Simulation summary

A vacancy of In next to interstitial H in InGaZnO4 [P2/m] (with its cations ordered, on the In site with 6 O neighbours at a mean 2.19 Å, net spin 2 μB at charge +2 and 1 μB at charge +1) was studied in DFT (r2SCAN) (remark: the same atoms are lower as another defect; one charge would lose its carrier to a band), where its ΔQ (+2/+1) equals 10.97 amu^½ Å and its maximum atomic displacement between charge states +2 and +1 equals 1.84 Å. missing oxygen atom in amorphous In-Mg-Zn oxide with In, Mg and Zn in the atomic ratio 3:1:2 was studied in DD-PBE0 (remark: a learned potential made the glass; not checked against measurements; leaves out sites that trap nothing; some of its traps are shallow in r2SCAN, and may ionise in a larger cell), where its standard deviation of the (+2/0) charge transition level over sites equals 0.28 eV, its standard deviation over sites of the transition level ε(+2/0), including any exothermic hop at each charge equals 0.15 eV and its standard deviation over sites of the +2/0 transition level, both charges at one site equals 0.23 eV. Within HSE06 ΔSCF on r2SCAN+rVV10 geometries, an O atom (in C3H7O; bonded to C, and to 2 Zn of the surface) of the adsorbed product of the step Ti(OiPr)4 → Ti(OiPr)3* + OiPr* on clean (10-10) surface of wurtzite ZnO (coverage 0.75 per nm²) (remark: its lab check passed, but had no case like this; the product may have lower forms) is found to have an E$_{B}$(O 1s) (adsorbate-free surface E$_{vac}$ = 0, calibrated to one experimental line) of 535.61 eV and an O 1s CLS relative to the substrate component of 0.24 eV. Within hybrid DFT (HSE06), a Tc-for-In substitution in bixbyite In$_{2}$O$_{3}$ (on the In site with 6 O neighbours at a mean 2.19 Å, net spin 2 μB at charge +2 and 3 μB at charge +1, in a metastable form at charge +1) is found to have a ΔQ (+2/+1) of 2.31 amu^½ Å and a maximum atomic displacement between charge states +2 and +1 of 0.18 Å.